Calculated properties

- (-111)-oriented monoclinic HfO2 after surface hydroxylation (2.3 × 10¹⁴ terminal and 2.3 × 10¹⁴ bridging OH groups/cm²), Cl atom (in CH3Cl2Si; bonded to Si, and to Hf of the surface) of reacted SiMeCl3 (split into CH3Cl2Si (on Hf and O) and Cl (on Hf)), coverage 0.76 per nm²: r2SCAN ΔSCF on r2SCAN+rVV10 geometries (remark: its lab check passed, but had no case like this; other products may be lower) core-level Cl 2p3/2 binding energy (from the vacuum level of the adsorbate-free surface, calibrated to one measured line) 205.14 eV
- HfZrO4 [Pc], Mn on Hf's site, polar orthorhombic phase, Hf and Zr in alternate (001) planes, charge -1, spin 2, about C1 symmetry, nucleus: O with 1 Mn at 1.97 Å, 1 Hf at 2.07 Å and 1 Zr at 2.20 Å, 1.97 Å from the atom with the most spin: DD-PBE0 on HSE06 geometries (remark: the sign means little, as η is near 1) quadrupole coupling eQVzz/h of ¹⁷O -3.31 MHz
- amorphous InZnO_x (In/Zn = 1/3), O atom (bonded to 1 In and 3 Zn; 2.86 Å from the defect) at interstitial H (charge -1; as a hydroxyl; nearest metals Zn at 2.4 Å, Zn at 2.7 Å, Zn at 2.7 Å, In at 2.8 Å and In at 2.9 Å): r2SCAN (remark: such values missed their lab check; a learned potential made the glass; it may ionize in a larger cell; metals trap two of the electrons, and in HSE06 such forms are almost never as stable as charge +1; includes a lasting rearrangement of the glass) quadrupole coupling C_Q of ¹⁷O 1.86 MHz, field-gradient asymmetry η 0.87
- CoSi2 [Fm-3m], Cd migration by the vacancy mechanism, on Si's site, paired with a vacancy of Si, rich limits set by the pure elements or spontaneous vacancies, ignoring other compounds: optB86b-vdW on r2SCAN geometries (remark: the same calculation in r2SCAN missed its lab check; a structure wasn't relaxed in its final electronic state; diffusion in real samples may be far faster) activation energy of diffusion with equilibrium vacancies (Co-rich) 2.29 eV, activation energy of diffusion with equilibrium vacancies (Si-rich) 2.96 eV
- reaction SiH3Cl* → SiH2Cl* + H* on Si-terminated TaSi2(10-12) precovered with 7.9 CH3 per nm², 1.53 nm² cell: harmonic transition-state theory on r2SCAN+rVV10//rev-vdW-DF2 (remark: the same calculation in rev-vdW-DF2 missed its lab check on clean surfaces' barriers; the surface itself rearranges; the layer has a lower arrangement that the search missed) log10 of the backward rate constant in s⁻¹ (300 °C, per site at unit coverages) 1.6
- O vacancy in the interface region of SiO2 on relaxed Si0.25Ge0.75(001), 4.4 Å into the amorphous SiO2 from interface 2, at a site bonded to 2 Si: HSE06 (remark: one site in one model; shallow levels aren't counted) stable charge across the gap of Si0.25Ge0.75 0.00 e
- Hf on Zn's site near the interface of amorphous HfO2 on amorphous InGaZn4O7, 1.5 Å into the amorphous InGaZn4O7 from interface 1, at a site bonded to 4 O: HSE06 (remark: one site in one model; shallow levels aren't counted; includes a wider rearrangement of the stack) stable charge across the gap of amorphous InGaZn4O7 2 e
- gaseous YCl3(thf), name: trichloro(tetrahydrofuran)yttrium: binary-encounter-Bethe (BEB) theory on G0W0 levels//ωB97X-D3(BJ) (remark: not checked against measurements) total electron-impact ionization cross section at 100 eV 25.8 Å², total electron-impact ionization cross section at 200 eV 20.2 Å², total electron-impact ionization cross section at 500 eV 11.8 Å², total electron-impact ionization cross section at 1000 eV 7.10 Å²
- unsupported 6-cation-layer (111) slab cleaved from ferroelectric o-HfO2 (Pca21), polar axis c, 1×2 cell, with 2 × (OH⁻ added on the positive face and H⁺ added on the negative face), doped with 2 Y for Hf and 1 O vacancy per 90 Å² cell, dopants in the outermost cation layer at the polarization's positive face: one-shot HSE06 on r2SCAN+rVV10 orbitals and geometries (remark: not checked against measurements) solution energy (taking up bixbyite Y2O3 and giving off monoclinic HfO2) -1.180 eV per Y
- LiTaO3 [R3c], cleavage fracture on (11-20) planes, LiNbO3-type structure, a corrugated cut whose sides interlock by 0.72 Å, with O outermost on both sides: r2SCAN density of broken bonds 29.3 per nm², longitudinal elastic stiffness along the plane's normal 249 GPa
- reaction Ir(EtCp)* → Ir(cyclo[C(CH2CH2)CHCHCHCH])* + H* on Ir(100): r2SCAN+rVV10//rev-vdW-DF2 (remark: this method puts whole depositions too far uphill; an adsorbate's ring lies on the surface, and has nearly left its metal) reaction energy (each species adsorbed separately) -0.65 eV
- F-modified MgO(100) (O → 2 F, 5.7 per nm²), initially bare, recoil ejection of Mg from the surface, kick along the outward normal to the Mg atom, which has 3 Mg-O and 2 Mg-F bonds to the surface and lies 2.27 Å below the highest atom, 1.41 nm² cell at 0 K: r2SCAN mean length of its Mg-O bonds to the surface (before the kick) 2.03 Å, mean length of its Mg-F bonds to the surface (before the kick) 1.96 Å, Bader charge of the kicked Mg (before the kick) 1.68 e, mean Bader charge of the F bonded to it (before the kick) -0.88 e, mean Bader charge of the O bonded to it (before the kick) -1.65 e
- reaction Ru(CH2CHCHCH2)(PhEt)* + O* → Ru(PhEt)* + CH2CHCHCH2O* on Ru(0001) precovered with 7.5 O per nm², 1.59 nm² cell, PhEt: ethylbenzene: r2SCAN+rVV10//rev-vdW-DF2 (remark: the same calculation in rev-vdW-DF2 missed its lab check on clean surfaces' barriers; the barrier may be far too high, as the path may not begin at the reactant's lowest pose; the clean surface was searched harder than the layer; only an estimate, as no saddle converged; the clean surface's cell may differ in width; the clean surface's value is doubtful; it binds differently on the clean surface) energy of the transition state less that on the clean surface, both relative to the gas 1.87 eV
- alpha-quartz SiO2, hydrogen-tin pair (H_i–Sn_Si), net spin 0 μB at charge +1 and 1 μB at charge 0: HSE06 transition level above valence band (+1/0) 4.29 eV, transition level below conduction band (+1/0) 3.53 eV
- LaCl3(10-10), reaction La(HCOO)3* → La vacancy + La(HCOO)3(g) at a top La atom (originally bonded to 8 Cl), 1.96 nm² cell: RPBE//r2SCAN+rVV10 (remark: not checked against measurements) desorption energy of the etch product 1.87 eV
- MgZn3Se4 [P-43m], As on Se's site, an ordered alloy, with the pure elements as reservoirs: HSE06 (remark: not checked against measurements) formation energy with Fermi level in mid gap 2.21 eV, most stable charge with Fermi level in mid gap -1 e, formation energy with Fermi level at valence band top (charge +2) 2.11 eV, formation energy with Fermi level at valence band top (charge +1) 2.17 eV, formation energy with Fermi level at valence band top (charge 0) 2.58 eV, formation energy with Fermi level at valence band top (charge -1) 3.53 eV